Simulation summary

wurtzite-structure Ga0.75Sc0.25N with 2.08% of its cation sites occupied by B, zero stress, one Ga35Sc12BN48 SQS supercell, best unconstrained minimum-energy path found for switching 48 f.u. by r2SCAN+rVV10 (remark: not checked against measurements) -> energy barrier for polarization reversal 85.5 meV per formula unit
vacancy-compensated Ba-doped Pca2₁ ZrO2, Ba on 3.12% of cation sites and vacancies on 1.56% of O sites, (111) film, equibiaxial strain -1%, one SQS realization (Zr31BaO63), lowest unconstrained path found for polarization switching in 32 f.u. by HSE06 on r2SCAN+rVV10 geometries (remark: not checked against measurements) -> energy barrier for polarization reversal 37.5 meV per formula unit
wurtzite-structure AlN with 16.7% of its cation sites occupied by Lu, -3% biaxially strained (0001) film, disorder represented by a single Al40Lu8N48 SQS, concerted polarization flip through the flat-layered hexagonal structure by HSE06 on r2SCAN+rVV10 geometries (remark: not checked against measurements) -> energy barrier for polarization reversal 614.5 meV per formula unit
polar orthorhombic HfO2 (space group Pca2₁), (101)-oriented film under +2% epitaxial (biaxial) strain, coherent switching in which polar and spacer layers interchange by GGA-PBEsol (remark: not checked against measurements; another path to the same state is lower) -> energy barrier for polarization reversal 74.5 meV per formula unit
hexagonal wurtzite Al0.75Sc0.25N with a cation-site Zn fraction of 2.08% and an anion-site O fraction of 2.08%, zero stress, one Al35Sc12ZnN47O SQS supercell, best unconstrained minimum-energy path found for switching 48 f.u. by r2SCAN+rVV10 (remark: not checked against measurements) -> energy barrier for polarization reversal 77.8 meV per formula unit
Pca21-phase HfO2 with W on 6.25% and vacancies on 3.12% of the cation sites, the vacancies compensating the dopant charge, all stresses relaxed to zero, one SQS model Hf29W2O64, homogeneous (not domain-wall) switching with polar and spacer layers swapped by r²SCAN (remark: not checked against measurements) -> energy barrier for polarization reversal 51.3 meV per formula unit, energy difference between the reversed and initial states at fixed dopant positions 8.3 meV per formula unit, half the switched polarization along c 53.3 μC/cm²
wurtzite-structure AlN with 33.3% of its cation sites occupied by Sc, zero stress, one Al32Sc16N48 SQS supercell, best unconstrained minimum-energy path found for switching 48 f.u. by r2SCAN+rVV10 (remark: not checked against measurements) -> energy barrier for polarization reversal 60.0 meV per formula unit
polar orthorhombic (Pca21) ZrO2 with Y on 6.25% of the cation sites, Sc on 6.25% of the cation sites and compensating vacancies on 3.12% of the O sites, stress-free, one quasi-random Zr28Y2Sc2O62 cell, lowest unconstrained path found for polarization reversal in 32 formula units by HSE06 on r2SCAN+rVV10 geometries (remark: not checked against measurements; a more distorted form of the stress-free polar phase is lower) -> energy barrier for polarization reversal 18.4 meV per formula unit
HfO2:Ce (Pca2₁, Ce on 6.25% of cation sites), (001) film, 0% biaxial strain, Hf30Ce2O64 SQS cell, homogeneous polarization switching via the tetragonal phase by HSE06 on r2SCAN+rVV10 geometries (remark: not checked against measurements) -> energy barrier for polarization reversal 69.9 meV per formula unit
vacancy-compensated Be-doped Pca2₁ Hf0.5Zr0.5O2, Be on 6.25% of cation sites and vacancies on 3.12% of O sites, zero pressure, single Hf15Zr15Be2O62 SQS realization, uniform (no nucleation or domain walls) switching via Pbcm with through-plane O displacement past the cations by LDA (remark: not checked against measurements) -> energy barrier for polarization reversal 181.9 meV per formula unit, energy difference between the reversed and initial states at fixed dopant positions 51.3 meV per formula unit, half the switched polarization along c 68.7 μC/cm²
polar o-ZrO2 co-doped with cation-site Gd (6.25%) and anion-site F (3.12%), zero stress, single Zr30Gd2O62F2 SQS, homogeneous polarization switching via the tetragonal phase by r²SCAN (remark: not checked against measurements) -> energy barrier for polarization reversal 36.6 meV per formula unit, energy difference between the reversed and initial states at fixed dopant positions 6.0 meV per formula unit, half the switched polarization along c 47.4 μC/cm²
wurtzite-structure Ga0.75Sc0.25N with 8.33% of its cation sites occupied by Gd, stress-free, single Ga32Sc12Gd4N48 special quasirandom structure, collective polarization reversal through the hexagonal-BN-like intermediate by HSE06 on r2SCAN+rVV10 geometries (remark: not checked against measurements) -> energy barrier for polarization reversal 237.2 meV per formula unit